formula; theory; remark; result
Ag(100) (Fm-3m) grown on NiB(010) (Cmcm); r²SCAN+rVV10; -; "work of separation 2.91 J/m²; shortest distance across 2.37 Å; contact potential -0.915 eV"
AlInN2(010) (Pmc21) [wurtzite (10-10)] grown on ZrS2(0001) (P-3m1); r²SCAN+rVV10; -; "work of separation 0.620 J/m²; shortest distance across 2.57 Å; interface dipole -0.397 eV"
ZrO2(101) (P42/nmc) grown on MoS2(0001) (P63/mmc); r²SCAN+rVV10; -; "work of separation 0.355 J/m²; shortest distance across 2.92 Å; interface dipole -0.0130 eV"
AlPO4(0001) (P3121) grown on WSe2(0001) (P63/mmc); r²SCAN+rVV10; -; "work of separation 0.300 J/m²; shortest distance across 2.81 Å; interface dipole 0.769 eV"
Im-3m W(110) on P4/mmm TaRu(101); r²SCAN+rVV10; -; "work of separation 6.18 J/m²; shortest distance across 2.72 Å; contact potential 0.279 eV"
Ag2ZnSnS4(001) (I-42m) grown on ZnO(11-20) (P63mc); r²SCAN+rVV10; -; "work of separation 1.03 J/m²; shortest distance across 2.21 Å; interface dipole -0.742 eV"
I4/mcm Mo2B(101) on Fm-3m MgSe(100), fit 2; r²SCAN+rVV10; this method failed a lab check: work of separation; work of separation 1.59 J/m²
Sb2Te2Se(0001) (R-3m) grown on Sr2NI(0001) (R-3m); r²SCAN+rVV10; -; "work of separation 0.177 J/m²; shortest distance across 4.05 Å; interface dipole 0.0889 eV"
Rb2HgO2(101) (I4/mmm) grown on BiVO4(11-1) (C2/c), fit 2; r²SCAN+rVV10; -; "work of separation 0.533 J/m²; shortest distance across 2.27 Å; interface dipole -2.15 eV"
NaHoS2(10-14) (R-3m) grown on Rb2PtS2(001) (Immm), fit 3; r²SCAN+rVV10; -; "work of separation 0.250 J/m²; shortest distance across 3.26 Å; interface dipole 0.951 eV"
Cu3Sn(001) (Pmmn) grown on LaCu2(10-11) (P6/mmm); r²SCAN+rVV10; -; "work of separation 2.20 J/m²; shortest distance across 2.44 Å; contact potential 1.45 eV"
NbAs2(10-1) (C2/m) grown on Zr3Al3C5(0001) (P63/mmc); r²SCAN+rVV10; -; "work of separation 2.12 J/m²; shortest distance across 2.49 Å; contact potential 2.20 eV"
BeSe(110) (F-43m) grown on La2O3(01-11) (P-3m1); r²SCAN+rVV10; -; "work of separation 0.809 J/m²; shortest distance across 1.49 Å; interface dipole 1.60 eV"
NbFeSb(100) (F-43m) grown on Ga2O3(100) (C2/m); r²SCAN+rVV10; -; "work of separation 1.20 J/m²; shortest distance across 2.12 Å; interface dipole -0.571 eV"
Ta(110) (Im-3m) grown on Bi3Se4(0001) (R-3m); r²SCAN+rVV10; -; "work of separation 3.39 J/m²; shortest distance across 2.52 Å; contact potential 0.187 eV"
AlSb(110) (F-43m) grown on ScPdSb(110) (F-43m); r²SCAN+rVV10; -; "work of separation 1.87 J/m²; shortest distance across 2.68 Å; interface dipole 0.0658 eV"
R-3m KTbS2(10-14) on P4mm BaTiO3(210); r²SCAN+rVV10; -; "work of separation 1.40 J/m²; shortest distance across 2.28 Å; interface dipole -0.0174 eV"
Li(100) (Im-3m) grown on Ta2GaC(0001) (P63/mmc), fit 2; r²SCAN+rVV10; -; "work of separation 2.49 J/m²; shortest distance across 2.45 Å; contact potential -1.43 eV"
MgTiO3(0001) (R-3) grown on Al5C3N(0001) (P63/mmc); r²SCAN+rVV10; -; "work of separation 0.911 J/m²; shortest distance across 2.04 Å; interface dipole -0.750 eV"
Fm-3m Ac(110) on R-3m PtCoO2(01-12); r²SCAN+rVV10; -; "work of separation 2.66 J/m²; shortest distance across 2.36 Å; contact potential -2.27 eV"
Ag(111) (Fm-3m) grown on Cs2PbCl6(111) (Fm-3m); r²SCAN+rVV10; this method failed a lab check: work of separation; work of separation 1.17 J/m²
Fm-3m ErAs(100) on Fm-3m Co2FeGa(100); r²SCAN+rVV10; -; "work of separation 3.38 J/m²; shortest distance across 2.45 Å; contact potential -0.141 eV"
Nb(110) on CaF2(111) (fluorite structure); r²SCAN+rVV10; this method failed a lab check: a work of adhesion's change between two substrates; "work of separation 0.580 J/m²; work of adhesion (at most twice the metal's surface energy) 0.576 J/m²; contact angle 140 degrees"
Amm2 BaTiO3(010) on Pm-3m RbAu(110); r²SCAN+rVV10; -; "work of separation 0.954 J/m²; shortest distance across 2.77 Å; interface dipole 1.07 eV"